Simulation summary

| crystal | case | theory | remark | result |
|---|---|---|---|---|
| a free-standing (011) film of 8 cation layers cut from polar orthorhombic (Pca21) ZrO2 | polar axis c, in-plane lattice relaxed, with areas as cut, bare, faces named by its polarization as cut | one-shot HSE06 on r2SCAN+rVV10 orbitals and geometries | not checked against measurements; the film left that phase as it relaxed, and what it became depends on the search | excess energy per surface area (mean of both faces, relative to the crystal) 0.861 J/m²; energy relative to the bulk monoclinic (P21/c) phase 316.4 meV per cation |
| vacuum-separated Hf0.5Zr0.5O2 (001) slab containing 4 cation planes and constructed from the tetragonal structure (space group P42/nmc) | Miller indices referred to a 3.6 × 3.6 × 5.2 Å cell, alternating Hf and Zr planes, 2 O each replaced by 2 F per surface per 26 Å² cell | PBEsol on r2SCAN+rVV10 geometries | not checked against measurements; the film left that phase as it relaxed, and what it became depends on the search | excess energy per surface area (mean of both faces, relative to the crystal and free HF and H2O at 0 K) -1.202 J/m²; energy relative to the bulk monoclinic (P21/c) phase and free HF and H2O at 0 K -374.3 meV per cation; energy change from the bare film (per O replaced by 2 F, taking up HF and giving off H2O, negative if favorable) -2.065 eV; magnitude of the difference between its faces' vacuum levels 0.00 eV |